DFT results

formula & symmetry & case & theory & result \\
\hline
GaN & - & copper interstitial defect, charge +1 & r2SCAN & interatomic separation r(Cu-N) for the 3 N atoms closest to Cu 2.00 angstrom; k_stretch(Cu–N) for the 3 nearest N atoms 6.6 eV/Å²; interatomic separation r(Cu-Ga) for the 3 Ga atoms closest to Cu 2.37 angstrom; k_stretch(Cu–Ga) for the 3 nearest Ga atoms 5.3 eV/Å²; interatomic distance r between Cu and its 4th–6th closest Ga atoms 2.40 angstrom; bond-stretching force constant k between Cu and its 4th through 6th closest Ga atoms 4.6 eV/Å² \\
BN & F-43m & copper interstitial defect, charge +1 & r2SCAN & interatomic separation r(Cu-N) for the 3 N atoms closest to Cu 1.77 angstrom; k_stretch(Cu–N) for the 3 nearest N atoms 24.0 eV/Å²; interatomic separation r(Cu-B) for the 3 B atoms closest to Cu 1.83 angstrom; k_stretch(Cu–B) for the 3 nearest B atoms 12.8 eV/Å² \\